formula & symmetry & case & functional & formation energy [eV per atom] & observed \\
\hline
Co1 Cr1 Mg1 O4 & Imma, #74 & - & r2SCAN+U & -2.2 & - \\
Lu$_{2}$U$_{4}$O$_{13}$ & C2/m, #12 & - & r²SCAN & -3.5 & - \\
Rb$_{3}$VO$_{4}$ (rubidium orthovanadate) & P2$_{1}$, #4 & - & r²SCAN & -2.3 & - \\
Li3VO4 & P-43m & - & r²SCAN & -2.5 & - \\
Cu3Co3O8 & P-4m2 & - & r2SCAN+U & -1.0 & - \\
Na$_{2}$ZnO$_{2}$ & Ibam, #72 & - & r2SCAN+U & -1.6 & Na2ZnO2 (phase not stated): formation enthalpy = -188 kcal/mol (298 K) \\
RbPb$_{2}$ClF$_{4}$ & Amm2, #38 & - & HSEsol & -2.3 & - \\
Li4IrO5 & P-1 & - & r²SCAN & -1.7 & - \\
BaNiBi$_{3}$ & P6$_{3}$/mmc, #194 & - & r²SCAN & -0.4 & - \\
Cs2PbBrF5 & I4mm & - & r2SCAN+rVV10 & -2.4 & - \\
Sc3Cu2Hg4 & P-6 & - & r²SCAN & -0.3 & - \\
BeAl2S4 & P-42m & - & r²SCAN & -1.2 & - \\
beta-chromium orthophosphate & Cmcm, #63 & - & r2SCAN+rVV10 & -2.5 & - \\
SrCa$_{2}$Br$_{6}$ & P$\bar{3}$1m, #162 & - & optB88-vdW & -2.2 & - \\
BeScAlS$_{4}$ & Pnma, #62 & - & r2SCANh & -1.6 & - \\
PbICl & Pnma & - & HSEsol & -1.0 & - \\
Te6ICl2 & Cm & - & r2SCAN+rVV10 & -0.2 & - \\
Y$_{3}$Pt$_{2}$AgIn$_{3}$ & P$\bar{6}$2m, #189 & - & r²SCAN & -0.9 & - \\
ScInF6 & P-31c & - & GGA-PBE & -3.2 & - \\
IrZn & Pm-3m & - & r²SCAN & -0.2 & - \\
Nb$_{6}$IrAs & Pm$\bar{3}$, #200 & - & r²SCAN & -0.4 & - \\
NaMnCrS4 & Imma & - & GGA-PBE & -0.7 & - \\
K$_{2}$HgTe & Fm$\bar{3}$m, #225 & - & r2SCAN+rVV10 & -0.9 & - \\
Pd$_{3}$Sn$_{2}$P$_{2}$ & R$\bar{3}$m, #166 & - & r2SCAN+rVV10 & -0.3 & - \\
Zr2Mn2InGa & Cmcm & - & r²SCAN & -0.4 & - \\
La$_{2}$Th$_{4}$Pb$_{2}$C & I4/mmm, #139 & - & r2SCAN+rVV10 & -0.3 & - \\
SrBi2Te4 & R-3m & - & r2SCAN+rVV10 & -0.7 & - \\
inverse Heusler Fe2CoSi & F-43m & - & r²SCAN & -0.3 & - \\
NaMnF$_{4}$ & R$\bar{3}$, #148 & - & GGA-PBE & -2.6 & - \\
RhMoF$_{6}$ & R$\bar{3}$, #148 & - & r2SCAN+U & -2.3 & - \\
CuPdSe$_{2}$ & Pmna, #53 & - & r²SCAN & -0.3 & - \\
LiBa$_{4}$HgTlF & Imm2, #44 & spin polarization neglected & r²SCAN & -1.0 & - \\